compound & space group & case & theory & remark & result \\
\hline
Fm-3m ScN(100) on F-43m SiC(110) & - & - & r2SCAN+rVV10 with HSE06 band edges & this method missed its lab check & VBM of ScN relative to SiC 0.53 eV; CBM of ScN relative to SiC -0.77 eV \\
CuTe(001) contact on Bi$_{2}$O$_{2}$Se(101) & - & - & r2SCAN+rVV10 with HSE06 band edges & this method failed a lab check: a barrier's change between two metals on one substrate & n-SBH 0.55 eV \\
EuCuTeF & P4/nmm & - & r2SCAN + spin-orbit coupling & - & MAE per unit volume -0.44 MJ/m³; magnetocrystalline energy -0.22 meV per magnetic atom \\
intermetallic PtAuZn$_{4}$ & No. 12 & 197Au nuclear gamma resonance (NGR) spectrum & r²SCAN & - & gold quadrupole splitting Δ 1.24 mm/s; V$_{zz}$(Au) 11.0 ×10²¹ V/m²; EFG asymmetry (Au) 0.64 \\